Relaxed structures from a DFT study of Ge on Si's site at the C core of the basal 30° Shockley partial in SiC (P63mc)

They can include metastable forms and reference structures, such as a clean host or a free molecule. Learned potentials proposed many of the starting structures, and made any amorphous part.

The defect in the dipole's cell (C448GeSi447, charge -2), relaxed in r2SCAN:
896
Lattice="19.1785 -20.1684 -0.681 18.2296 20.1684 0.7312 0 0 12.3107" pbc="T T T"
Si 20.819 -2.199 0.135
C 15.403 -0.332 0.09
Si 11.866 0.261 0.056
C 17.269 -17.956 0.189
Si 20.833 -17.331 0.192
C 20.898 -5.353 0.244
Si 19.107 -4.729 0.231
C 19.054 -2.834 0.16
C 24.432 -2.8 0.187
Si 15.494 -2.221 0.196
Si 26.209 -2.136 0.198
C 15.554 -15.434 0.288
C 20.889 -15.44 0.25
Si 19.116 -14.812 0.263
C 19.146 -12.913 0.299
C 24.506 -12.924 0.321
Si 15.59 -12.292 0.332
Si 20.93 -12.292 0.299
C 15.595 -10.404 0.329
C 20.934 -10.397 0.306
Si 17.372 -9.774 0.306
Si 22.715 -9.763 0.326
C 17.363 -7.88 0.286
C 22.707 -7.86 0.318
Si 15.584 -7.264 0.3
Si 20.919 -7.245 0.285
C 15.565 -5.379 0.273
Si 13.784 -4.762 0.315
Si 24.474 -4.695 0.279
C 13.747 -2.872 0.282
Si 10.249 -2.322 0.345
C 13.81 -12.904 0.371
C 10.258 -10.392 0.43
C 26.289 -10.401 0.385
Si 12.039 -9.777 0.379
C 12.033 -7.895 0.358
Si 10.253 -7.288 0.419
Si 26.285 -7.21 0.391
C 10.248 -5.417 0.424
C 26.281 -5.298 0.359
Si 28.071 -9.766 0.45
C 28.067 -7.854 0.475
Si 8.477 -4.786 0.496
Si 29.895 -4.697 0.541
C 8.485 -2.909 0.535
C 31.673 -5.35 0.594
C 29.939 -2.801 0.602
Si 4.994 -2.219 0.648
Si 8.658 0.249 0.595
C 3.217 -2.846 0.662
Si 31.754 -2.189 0.687
C 5.068 -0.328 0.746
C 31.879 -0.297 0.835
Si 3.32 0.317 0.772
Si 35.42 0.326 0.834
Si 30.144 0.348 0.909
C 3.424 2.204 0.869
Si 7.047 2.788 0.932
C 8.846 2.116 0.983
C 30.201 2.243 1.026
Si 33.741 2.846 0.961
C 7.091 4.688 0.995
Si 5.303 5.337 0.966
Si 7.113 7.861 1.045
Si 28.482 2.971 1.144
Si 10.696 5.297 1.12
Si 32.022 5.371 1.073
C 10.692 7.214 1.126
C 28.49 4.827 1.166
Si 26.712 5.418 1.243
C 26.71 7.296 1.235
Si 12.472 7.855 1.206
Si 28.492 7.901 1.177
C 12.465 9.755 1.215
Si 24.927 10.398 1.229
C 24.928 12.278 1.224
Si 12.472 12.925 1.245
C 24.997 2.253 1.317
Si 12.521 2.786 1.345
C 12.498 4.685 1.254
C 23.182 4.753 1.323
Si 16.077 5.349 1.325
Si 21.405 5.372 1.343
C 16.054 7.246 1.283
C 21.385 7.264 1.31
Si 17.829 7.876 1.304
Si 23.155 7.895 1.286
C 17.819 9.765 1.291
C 23.15 9.775 1.266
Si 14.249 10.391 1.26
Si 19.597 10.399 1.291
C 14.253 12.291 1.279
C 19.603 12.291 1.297
Si 17.827 12.916 1.305
Si 23.157 12.909 1.269
C 17.852 14.804 1.336
C 23.172 14.79 1.299
Si 16.08 15.44 1.335
Si 21.408 15.432 1.334
Si 25.075 0.353 1.438
C 14.339 2.189 1.416
C 19.706 2.216 1.426
Si 17.917 2.837 1.424
Si 23.224 2.865 1.372
C 17.866 4.726 1.357
C 16.131 17.333 1.396
Si 17.921 17.967 1.413
C 23.343 -0.297 1.527
Si 19.809 0.321 1.535
C 18 19.859 1.491
C 18.063 -0.322 1.575
Si 14.453 0.297 1.598
C 19.93 -17.958 1.716
Si 18.166 -17.329 1.737
C 16.398 -2.848 1.734
C 21.731 -2.822 1.697
Si 18.153 -2.211 1.688
Si 23.502 -2.181 1.691
C 12.663 -0.355 1.697
C 18.217 -15.438 1.796
Si 16.449 -14.809 1.828
Si 21.793 -14.818 1.799
C 21.824 -12.915 1.836
Si 18.257 -12.293 1.842
C 18.262 -10.401 1.844
Si 20.041 -9.769 1.842
C 14.695 -7.883 1.848
C 20.032 -7.871 1.826
Si 18.249 -7.255 1.818
C 18.227 -5.365 1.782
C 23.583 -5.334 1.82
Si 16.443 -4.741 1.794
Si 21.783 -4.718 1.777
C 27.206 -2.721 1.816
Si 12.83 -2.238 1.81
C 16.476 -12.913 1.863
Si 12.929 -12.279 1.92
Si 23.609 -12.295 1.857
C 12.929 -10.399 1.91
C 23.612 -10.394 1.871
Si 14.705 -9.774 1.871
Si 25.395 -9.759 1.915
C 25.388 -7.846 1.92
Si 12.914 -7.27 1.885
Si 23.598 -7.23 1.861
C 12.895 -5.384 1.869
Si 11.114 -4.762 1.946
Si 27.192 -4.653 1.903
Si 9.366 -9.777 1.978
C 9.361 -7.901 1.964
Si 7.589 -7.277 2.023
Si 28.965 -7.222 2.032
C 7.596 -5.402 2.046
C 28.975 -5.317 2.049
C 11.069 -2.837 1.955
Si 5.836 -4.75 2.104
Si 7.662 -2.257 2.117
Si 29.053 -2.157 2.142
Si 32.581 -4.721 2.157
C 5.874 -2.857 2.161
C 32.631 -2.826 2.225
Si 2.345 -2.205 2.212
C 7.821 -0.367 2.195
Si 34.431 -2.198 2.263
C 2.417 -0.314 2.289
Si 0.664 0.324 2.311
Si 6.019 0.291 2.273
Si 27.635 0.551 2.348
C 34.519 -0.306 2.362
Si 32.762 0.333 2.4
C 6.124 2.176 2.439
Si 4.341 2.821 2.425
C 29.273 -0.292 2.454
C 32.844 2.22 2.495
C 4.396 4.715 2.488
Si 9.778 2.728 2.611
Si 31.094 2.861 2.567
C 9.792 4.648 2.624
C 31.126 4.751 2.618
Si 7.999 5.31 2.559
C 8.011 7.224 2.589
C 27.618 2.369 2.707
Si 29.374 5.415 2.697
C 29.38 7.294 2.708
Si 9.793 7.851 2.655
C 9.788 9.758 2.679
Si 11.569 10.395 2.744
Si 25.852 2.918 2.827
C 25.827 4.791 2.8
Si 13.394 5.329 2.796
Si 24.055 5.395 2.847
C 13.377 7.232 2.76
C 18.722 7.255 2.85
C 24.044 7.281 2.823
Si 15.155 7.866 2.81
Si 20.495 7.884 2.847
Si 25.82 7.901 2.78
C 15.145 9.759 2.805
C 20.486 9.77 2.829
C 25.816 9.776 2.761
Si 16.926 10.395 2.827
Si 22.262 10.402 2.81
C 11.569 12.301 2.769
C 16.931 12.29 2.839
C 22.267 12.289 2.81
Si 15.152 12.917 2.827
Si 20.494 12.916 2.837
C 11.607 2.136 2.885
C 22.355 2.23 2.93
Si 15.238 2.823 2.944
C 15.191 4.714 2.864
C 20.527 4.736 2.893
Si 18.746 5.36 2.889
C 15.177 14.807 2.859
C 20.515 14.8 2.868
Si 18.748 15.437 2.885
C 18.793 17.329 2.941
C 26.054 -0.247 2.992
Si 22.448 0.336 3.047
C 17.038 2.206 2.971
Si 20.577 2.848 2.951
C 15.407 -0.336 3.128
C 20.702 -0.311 3.093
Si 17.152 0.31 3.087
C 19.053 -2.835 3.241
Si 20.817 -2.199 3.215
C 17.269 -17.956 3.266
Si 20.835 -17.332 3.267
C 20.89 -15.441 3.327
Si 19.116 -14.812 3.34
C 15.565 -5.378 3.347
C 20.897 -5.353 3.323
Si 19.106 -4.73 3.31
C 13.746 -2.871 3.333
C 24.449 -2.787 3.263
Si 15.494 -2.224 3.259
Si 26.237 -2.116 3.281
Si 11.791 0.254 3.289
C 15.554 -15.433 3.365
C 13.811 -12.904 3.449
C 19.146 -12.913 3.377
C 24.504 -12.922 3.398
Si 15.591 -12.292 3.408
Si 20.93 -12.292 3.376
C 15.595 -10.404 3.404
C 20.934 -10.397 3.383
Si 17.372 -9.774 3.383
Si 22.715 -9.764 3.403
C 12.033 -7.895 3.435
C 17.363 -7.88 3.362
C 22.706 -7.861 3.396
Si 15.584 -7.264 3.378
Si 20.919 -7.245 3.363
C 26.283 -5.298 3.434
Si 13.784 -4.761 3.385
Si 24.48 -4.689 3.356
C 10.257 -10.391 3.508
C 26.289 -10.401 3.463
Si 12.038 -9.777 3.455
Si 28.071 -9.766 3.527
Si 10.253 -7.289 3.487
Si 26.285 -7.21 3.468
C 10.247 -5.418 3.494
C 28.067 -7.854 3.552
Si 8.475 -4.791 3.585
Si 29.894 -4.698 3.624
C 8.474 -2.918 3.645
Si 10.228 -2.316 3.599
C 31.672 -5.351 3.673
C 3.218 -2.845 3.733
C 29.935 -2.803 3.691
Si 4.997 -2.218 3.717
Si 31.749 -2.185 3.772
C 5.08 -0.326 3.788
Si 3.325 0.316 3.829
Si 8.59 0.265 3.838
C 31.859 -0.294 3.932
Si 35.422 0.326 3.912
C 3.427 2.203 3.943
Si 30.104 0.355 4.005
Si 7.033 2.805 4.018
Si 33.741 2.846 4.038
Si 5.3 5.342 4.043
C 8.812 2.14 4.079
C 30.204 2.241 4.11
C 7.084 4.698 4.074
Si 7.113 7.861 4.122
C 10.217 -0.506 4.155
Si 28.476 2.927 4.23
C 28.486 4.803 4.247
Si 10.698 5.299 4.194
Si 32.023 5.371 4.151
C 10.693 7.215 4.202
C 12.504 4.691 4.325
Si 26.715 5.413 4.321
C 26.711 7.293 4.313
Si 12.473 7.854 4.283
Si 28.491 7.903 4.255
C 12.466 9.755 4.292
C 23.15 9.775 4.344
Si 14.249 10.391 4.337
Si 24.927 10.399 4.306
C 24.928 12.28 4.3
Si 12.472 12.925 4.323
Si 23.158 12.909 4.344
C 24.996 2.262 4.391
Si 12.536 2.797 4.414
Si 23.224 2.866 4.447
C 17.864 4.725 4.435
C 23.181 4.754 4.401
Si 16.076 5.348 4.403
Si 21.405 5.372 4.42
C 16.053 7.245 4.36
C 21.385 7.264 4.388
Si 17.828 7.876 4.382
Si 23.155 7.896 4.363
C 17.818 9.764 4.369
Si 19.597 10.399 4.369
C 14.253 12.291 4.356
C 19.602 12.291 4.375
Si 17.827 12.916 4.383
C 17.852 14.804 4.414
C 23.173 14.791 4.372
Si 16.08 15.439 4.413
Si 21.408 15.432 4.409
Si 25.113 0.37 4.499
C 14.357 2.191 4.487
C 19.703 2.215 4.505
Si 17.915 2.835 4.502
C 16.131 17.333 4.473
Si 17.921 17.967 4.491
C 23.363 -0.288 4.588
Si 19.8 0.32 4.614
C 18.001 19.859 4.57
C 12.851 -0.37 4.737
C 18.046 -0.321 4.653
Si 14.539 0.297 4.656
C 19.933 -17.959 4.794
Si 18.167 -17.33 4.814
C 16.387 -2.845 4.811
C 21.735 -2.82 4.772
Si 18.146 -2.21 4.765
Si 23.507 -2.173 4.764
C 18.218 -15.439 4.873
Si 16.449 -14.809 4.906
Si 21.79 -14.814 4.878
C 16.476 -12.912 4.941
C 21.822 -12.912 4.914
Si 18.257 -12.293 4.92
Si 23.609 -12.294 4.935
C 18.262 -10.401 4.921
C 23.612 -10.394 4.949
Si 14.71 -9.78 4.948
Si 20.04 -9.769 4.919
C 14.706 -7.895 4.926
C 20.031 -7.871 4.904
Si 18.247 -7.254 4.896
Si 23.599 -7.23 4.937
C 12.928 -5.422 4.945
C 18.224 -5.365 4.86
C 23.584 -5.334 4.894
Si 16.438 -4.74 4.872
Si 21.785 -4.716 4.853
C 27.197 -2.731 4.898
Si 12.876 -2.263 4.879
Si 12.929 -12.278 4.997
C 12.93 -10.398 4.988
Si 25.395 -9.758 4.992
C 9.365 -7.892 5.042
C 25.389 -7.845 4.997
Si 12.93 -7.289 4.962
Si 11.154 -4.838 5.02
Si 27.189 -4.657 4.982
C 11.168 -3.008 5.023
Si 9.367 -9.773 5.056
Si 7.588 -7.278 5.101
Si 28.965 -7.224 5.11
C 7.589 -5.406 5.125
C 28.973 -5.321 5.128
Si 5.827 -4.755 5.182
Si 32.583 -4.722 5.234
C 5.842 -2.87 5.24
Si 7.6 -2.248 5.198
Si 29.023 -2.145 5.222
C 32.636 -2.829 5.3
Si 2.352 -2.205 5.289
Si 34.433 -2.198 5.339
C 7.614 -0.357 5.293
C 2.436 -0.313 5.365
C 34.526 -0.306 5.437
Si 0.672 0.322 5.388
Si 5.926 0.307 5.364
C 29.16 -0.262 5.515
Si 32.774 0.334 5.469
C 6.101 2.19 5.519
Si 4.331 2.832 5.504
C 32.848 2.221 5.572
Si 31.098 2.864 5.641
C 4.39 4.722 5.566
Si 8.001 5.311 5.636
Si 9.797 2.743 5.679
C 9.798 4.657 5.7
C 31.128 4.752 5.694
C 8.011 7.225 5.667
Si 9.793 7.851 5.732
C 27.589 2.372 5.78
Si 29.375 5.417 5.766
C 13.376 7.233 5.838
C 29.381 7.295 5.782
C 9.788 9.758 5.756
C 25.817 9.778 5.838
Si 11.569 10.394 5.821
C 11.569 12.301 5.847
C 10.244 -0.513 5.896
C 11.639 2.155 5.942
Si 25.838 2.929 5.901
C 15.19 4.714 5.944
C 25.821 4.798 5.88
Si 13.393 5.331 5.875
Si 24.052 5.399 5.924
C 18.722 7.255 5.927
C 24.043 7.284 5.901
Si 15.154 7.866 5.887
Si 20.495 7.884 5.924
Si 25.82 7.902 5.857
C 15.144 9.759 5.882
C 20.487 9.77 5.907
Si 16.926 10.395 5.905
Si 22.263 10.403 5.887
C 16.931 12.29 5.917
C 22.268 12.291 5.887
Si 15.152 12.916 5.905
Si 20.495 12.916 5.915
C 15.178 14.806 5.937
C 20.517 14.801 5.945
C 25.947 -0.285 6.047
C 22.359 2.23 6.007
Si 15.235 2.824 6.024
Si 20.578 2.847 6.029
C 20.528 4.736 5.971
Si 18.746 5.36 5.966
Si 18.749 15.438 5.962
C 18.796 17.33 6.019
Si 22.458 0.336 6.115
Si 27.59 0.554 6.143
C 17.035 2.206 6.053
C 15.405 -0.332 6.234
C 20.708 -0.311 6.166
Si 11.873 0.265 6.18
Si 17.15 0.311 6.182
C 17.269 -17.956 6.344
Si 20.834 -17.332 6.347
C 19.054 -2.834 6.316
C 24.432 -2.8 6.342
Si 15.495 -2.221 6.347
Si 20.819 -2.199 6.29
C 15.554 -15.434 6.444
C 20.889 -15.44 6.405
Si 19.116 -14.812 6.418
C 17.363 -7.88 6.441
Si 20.919 -7.245 6.44
C 15.565 -5.378 6.428
C 20.898 -5.353 6.399
Si 19.107 -4.729 6.386
Si 24.474 -4.695 6.435
C 13.748 -2.872 6.426
Si 26.209 -2.136 6.353
C 13.81 -12.904 6.527
C 19.146 -12.913 6.455
C 24.505 -12.924 6.476
Si 15.59 -12.292 6.488
Si 20.93 -12.292 6.454
C 15.595 -10.404 6.484
C 20.934 -10.397 6.461
C 26.289 -10.4 6.54
Si 12.039 -9.777 6.534
Si 17.372 -9.774 6.461
Si 22.715 -9.763 6.481
C 12.033 -7.894 6.513
C 22.707 -7.859 6.473
Si 15.584 -7.264 6.455
Si 26.285 -7.21 6.547
C 26.281 -5.298 6.514
Si 13.784 -4.761 6.466
Si 10.249 -2.314 6.494
C 10.258 -10.392 6.585
Si 28.071 -9.766 6.605
C 28.067 -7.854 6.63
Si 10.253 -7.286 6.574
C 10.249 -5.414 6.579
C 31.673 -5.35 6.75
Si 8.478 -4.784 6.651
Si 29.895 -4.697 6.697
C 8.486 -2.906 6.69
Si 8.665 0.253 6.745
C 3.218 -2.846 6.817
C 29.939 -2.801 6.757
Si 4.996 -2.219 6.802
Si 31.754 -2.189 6.843
C 5.072 -0.328 6.899
Si 3.323 0.317 6.926
C 31.879 -0.297 6.99
Si 35.42 0.326 6.989
C 3.425 2.204 7.024
Si 30.144 0.348 7.065
C 8.847 2.121 7.137
Si 7.047 2.79 7.086
Si 33.741 2.846 7.116
Si 5.302 5.338 7.12
C 30.201 2.243 7.181
C 7.09 4.689 7.151
Si 32.022 5.371 7.229
Si 7.112 7.862 7.2
Si 28.482 2.971 7.299
C 28.49 4.827 7.321
Si 10.695 5.302 7.275
C 10.692 7.217 7.281
Si 28.492 7.901 7.332
C 12.499 4.695 7.406
Si 26.712 5.418 7.399
C 16.053 7.246 7.438
C 26.71 7.296 7.391
Si 12.473 7.855 7.361
Si 23.155 7.896 7.441
C 12.466 9.756 7.37
C 17.818 9.765 7.446
C 23.15 9.775 7.422
Si 14.249 10.391 7.415
Si 19.597 10.399 7.447
Si 24.927 10.398 7.384
C 14.253 12.291 7.434
C 24.928 12.279 7.378
Si 12.472 12.925 7.401
Si 23.157 12.909 7.424
C 24.996 2.252 7.472
Si 12.524 2.801 7.491
Si 23.223 2.865 7.528
C 17.865 4.726 7.512
C 23.181 4.753 7.479
Si 16.076 5.35 7.481
Si 21.405 5.372 7.498
C 21.385 7.264 7.466
Si 17.828 7.876 7.459
C 19.603 12.292 7.453
Si 17.827 12.916 7.461
C 17.852 14.804 7.492
C 23.172 14.79 7.454
Si 16.08 15.44 7.491
Si 21.408 15.432 7.489
Si 25.075 0.353 7.594
C 14.34 2.192 7.57
C 19.705 2.216 7.582
Si 17.917 2.837 7.579
C 16.131 17.333 7.551
Si 17.921 17.967 7.568
C 18.001 19.859 7.646
C 18.06 -0.322 7.73
C 23.343 -0.297 7.683
Si 14.465 0.299 7.742
Si 19.807 0.321 7.69
Si 18.151 -2.21 7.843
Si 23.502 -2.181 7.846
C 12.699 -0.371 7.786
C 19.93 -17.958 7.871
Si 18.166 -17.329 7.892
C 18.227 -5.365 7.937
Si 16.442 -4.741 7.949
Si 21.783 -4.718 7.932
C 16.395 -2.847 7.889
C 21.731 -2.822 7.852
C 18.217 -15.438 7.951
Si 16.45 -14.809 7.983
Si 21.793 -14.818 7.954
C 16.476 -12.913 8.018
C 21.824 -12.915 7.992
Si 18.257 -12.293 7.998
Si 23.609 -12.294 8.012
C 18.262 -10.401 7.999
C 23.612 -10.394 8.026
Si 14.705 -9.774 8.026
Si 20.041 -9.769 7.997
C 14.695 -7.882 8.004
C 20.032 -7.871 7.981
Si 12.914 -7.268 8.04
Si 18.249 -7.254 7.973
Si 23.598 -7.23 8.017
C 12.894 -5.38 8.023
C 23.582 -5.333 7.976
C 27.206 -2.721 7.972
Si 12.834 -2.242 7.953
Si 12.929 -12.278 8.075
C 12.929 -10.399 8.065
Si 9.366 -9.777 8.132
Si 25.394 -9.759 8.07
C 9.362 -7.9 8.118
C 25.388 -7.846 8.075
Si 11.113 -4.757 8.101
Si 27.192 -4.653 8.059
C 11.067 -2.828 8.111
Si 7.588 -7.278 8.177
Si 28.965 -7.222 8.187
C 7.596 -5.404 8.199
C 28.975 -5.317 8.205
Si 5.836 -4.75 8.259
Si 32.581 -4.721 8.312
C 5.874 -2.857 8.316
Si 7.663 -2.259 8.272
Si 29.053 -2.157 8.298
C 7.826 -0.368 8.35
C 32.631 -2.826 8.38
Si 2.346 -2.205 8.367
Si 34.431 -2.198 8.418
C 2.418 -0.314 8.443
Si 6.021 0.291 8.428
C 34.519 -0.306 8.517
Si 0.665 0.323 8.466
Si 27.635 0.551 8.503
C 29.273 -0.292 8.609
Si 32.762 0.333 8.555
C 6.125 2.177 8.594
Si 4.341 2.821 8.58
C 4.396 4.715 8.643
C 32.844 2.22 8.65
Si 31.094 2.861 8.722
Si 7.996 5.316 8.714
C 8.009 7.228 8.745
Si 9.77 2.746 8.764
C 9.786 4.66 8.778
C 31.126 4.751 8.773
Si 9.792 7.852 8.81
C 9.788 9.759 8.834
C 27.618 2.369 8.862
Si 29.374 5.415 8.853
C 13.377 7.234 8.915
C 29.38 7.294 8.864
Si 25.82 7.901 8.935
C 25.816 9.776 8.916
Si 11.569 10.395 8.899
C 11.569 12.302 8.925
C 11.6 2.209 9.032
Si 25.852 2.918 8.982
C 15.191 4.714 9.02
C 20.527 4.736 9.049
C 25.827 4.791 8.956
Si 13.394 5.333 8.952
Si 18.745 5.36 9.044
Si 24.055 5.395 9.002
C 18.722 7.255 9.005
C 24.044 7.281 8.978
Si 15.155 7.867 8.965
Si 20.494 7.884 9.002
C 15.145 9.76 8.96
C 20.486 9.77 8.984
Si 16.926 10.395 8.983
Si 22.262 10.402 8.965
C 16.931 12.291 8.995
C 22.267 12.289 8.965
Si 15.152 12.917 8.983
Si 20.494 12.916 8.992
C 15.177 14.807 9.014
C 20.515 14.8 9.023
Si 18.748 15.437 9.04
C 26.054 -0.247 9.147
C 17.036 2.206 9.127
C 22.355 2.23 9.086
Si 15.236 2.824 9.1
Si 20.576 2.848 9.107
C 18.793 17.329 9.096
C 20.7 -0.311 9.249
Si 17.149 0.311 9.244
Si 22.447 0.336 9.202
C 15.403 -0.334 9.286
C 17.269 -17.956 9.422
Si 20.835 -17.332 9.422
C 19.051 -2.834 9.396
C 24.449 -2.787 9.419
Si 15.492 -2.222 9.414
Si 20.816 -2.199 9.37
Si 26.237 -2.116 9.437
Ge 11.77 0.255 9.432
C 15.554 -15.433 9.521
C 20.89 -15.441 9.483
Si 19.116 -14.812 9.495
C 19.146 -12.913 9.532
Si 20.93 -12.292 9.531
C 20.934 -10.397 9.539
Si 17.372 -9.774 9.538
C 17.363 -7.879 9.517
Si 15.584 -7.263 9.533
Si 20.919 -7.245 9.519
C 15.564 -5.377 9.503
C 20.897 -5.353 9.478
Si 13.784 -4.76 9.54
Si 19.106 -4.729 9.465
Si 24.48 -4.689 9.512
C 13.743 -2.868 9.487
C 13.811 -12.904 9.604
C 24.503 -12.921 9.554
Si 15.591 -12.292 9.564
C 15.595 -10.404 9.559
C 26.289 -10.4 9.619
Si 12.039 -9.777 9.61
Si 22.715 -9.763 9.559
C 12.033 -7.894 9.59
C 22.706 -7.861 9.551
Si 10.253 -7.289 9.642
Si 26.285 -7.21 9.623
C 10.247 -5.418 9.649
C 26.283 -5.298 9.59
C 10.258 -10.391 9.663
Si 28.071 -9.766 9.683
C 28.067 -7.853 9.707
Si 8.472 -4.796 9.74
C 31.672 -5.351 9.828
Si 29.894 -4.698 9.779
C 8.466 -2.927 9.801
C 29.935 -2.803 9.847
Si 10.219 -2.33 9.764
C 3.218 -2.845 9.888
Si 4.997 -2.219 9.872
Si 31.749 -2.185 9.927
C 5.079 -0.326 9.943
Si 3.325 0.316 9.984
Si 8.574 0.266 10
C 31.859 -0.294 10.087
Si 35.422 0.326 10.067
C 3.427 2.203 10.098
Si 30.104 0.355 10.16
C 8.813 2.14 10.233
Si 7.032 2.806 10.173
Si 33.741 2.846 10.193
C 7.083 4.699 10.23
Si 5.299 5.342 10.199
C 30.204 2.241 10.265
Si 32.023 5.371 10.306
Si 7.112 7.862 10.278
C 10.164 -0.543 10.368
Si 28.476 2.927 10.386
C 28.486 4.803 10.402
Si 10.697 5.302 10.351
C 10.692 7.217 10.358
Si 12.473 7.855 10.439
Si 28.491 7.904 10.41
C 12.466 9.756 10.448
C 24.996 2.262 10.546
C 12.505 4.7 10.485
Si 26.715 5.413 10.477
C 16.052 7.245 10.516
C 21.385 7.264 10.543
C 26.711 7.294 10.468
Si 17.828 7.876 10.537
Si 23.155 7.896 10.519
C 17.818 9.765 10.524
C 23.15 9.775 10.499
Si 14.249 10.391 10.493
Si 19.597 10.399 10.524
Si 24.927 10.399 10.461
C 14.253 12.291 10.512
C 19.603 12.291 10.53
C 24.928 12.28 10.455
Si 12.472 12.925 10.479
Si 17.827 12.916 10.539
Si 23.158 12.909 10.499
C 23.173 14.791 10.527
C 14.353 2.191 10.643
Si 12.534 2.81 10.573
Si 23.224 2.866 10.602
C 17.864 4.725 10.591
C 23.181 4.754 10.556
Si 16.075 5.348 10.559
Si 21.405 5.372 10.575
C 17.852 14.804 10.57
Si 16.08 15.439 10.568
Si 21.408 15.432 10.565
C 16.131 17.333 10.629
Si 17.921 17.967 10.646
C 23.363 -0.288 10.743
Si 25.113 0.37 10.654
C 19.703 2.215 10.661
Si 17.914 2.835 10.658
C 18.001 19.859 10.725
C 18.043 -0.32 10.81
Si 14.54 0.296 10.822
Si 19.798 0.32 10.77
C 19.933 -17.959 10.949
C 21.735 -2.82 10.927
Si 18.144 -2.209 10.921
Si 23.507 -2.173 10.919
Si 18.167 -17.33 10.97
C 18.218 -15.439 11.029
Si 21.79 -14.813 11.033
C 18.223 -5.364 11.015
C 23.584 -5.334 11.05
Si 16.437 -4.739 11.028
Si 21.785 -4.716 11.009
C 16.384 -2.844 10.968
Si 12.878 -2.273 11.045
C 12.868 -0.391 10.953
Si 16.449 -14.809 11.061
C 16.476 -12.912 11.096
C 21.822 -12.912 11.07
Si 18.257 -12.293 11.075
Si 23.609 -12.294 11.091
C 12.93 -10.398 11.143
C 18.262 -10.401 11.077
C 23.612 -10.394 11.105
Si 14.71 -9.78 11.103
Si 20.04 -9.769 11.075
Si 25.395 -9.758 11.148
C 14.706 -7.895 11.081
C 20.03 -7.871 11.059
Si 12.931 -7.289 11.118
Si 18.247 -7.254 11.051
Si 23.598 -7.23 11.093
C 12.929 -5.421 11.101
Si 27.189 -4.657 11.137
C 27.197 -2.731 11.053
Si 12.929 -12.278 11.152
Si 9.367 -9.773 11.211
C 9.364 -7.893 11.197
C 25.389 -7.845 11.152
Si 11.154 -4.843 11.177
C 11.168 -3.015 11.183
Si 7.587 -7.28 11.257
Si 28.965 -7.224 11.265
C 7.588 -5.409 11.282
C 28.973 -5.321 11.283
Si 5.826 -4.756 11.338
Si 32.583 -4.722 11.389
C 5.84 -2.871 11.396
Si 7.597 -2.25 11.354
Si 2.352 -2.205 11.445
Si 29.023 -2.145 11.377
C 32.636 -2.829 11.456
Si 34.433 -2.198 11.494
C 7.602 -0.358 11.455
C 2.435 -0.313 11.52
Si 0.672 0.322 11.543
Si 5.918 0.308 11.522
C 34.526 -0.306 11.592
Si 32.774 0.334 11.624
C 29.16 -0.262 11.67
C 6.1 2.191 11.675
C 32.848 2.221 11.728
Si 4.33 2.833 11.66
C 4.389 4.723 11.721
Si 9.796 2.741 11.835
Si 31.098 2.864 11.796
C 31.128 4.752 11.85
Si 8.001 5.31 11.791
C 8.011 7.225 11.822
C 27.589 2.372 11.935
C 9.798 4.655 11.856
Si 29.375 5.417 11.922
C 29.381 7.295 11.938
Si 9.793 7.851 11.888
C 9.788 9.758 11.912
C 25.821 4.798 12.035
Si 13.393 5.331 12.035
C 13.376 7.233 11.996
Si 15.154 7.867 12.043
Si 25.82 7.902 12.012
C 15.145 9.759 12.038
C 25.817 9.778 11.993
Si 11.569 10.394 11.977
Si 22.263 10.402 12.043
C 11.569 12.301 12.003
C 22.268 12.291 12.043
C 10.237 -0.521 12.061
C 11.637 2.152 12.099
Si 25.838 2.929 12.057
C 15.189 4.713 12.101
C 20.528 4.736 12.126
Si 18.746 5.36 12.121
Si 24.052 5.399 12.079
C 18.722 7.255 12.083
C 24.043 7.284 12.056
Si 20.495 7.884 12.079
C 20.487 9.77 12.062
Si 16.926 10.395 12.06
C 16.931 12.29 12.072
Si 15.152 12.916 12.06
Si 20.495 12.916 12.07
C 15.178 14.806 12.092
C 20.517 14.801 12.1
Si 18.749 15.438 12.117
C 25.947 -0.285 12.202
C 17.034 2.206 12.209
C 22.359 2.23 12.162
Si 15.233 2.822 12.18
Si 20.578 2.847 12.184
C 18.796 17.33 12.174
C 20.708 -0.311 12.321
Si 17.149 0.311 12.343
Si 22.458 0.336 12.27
Si 27.59 0.554 12.299
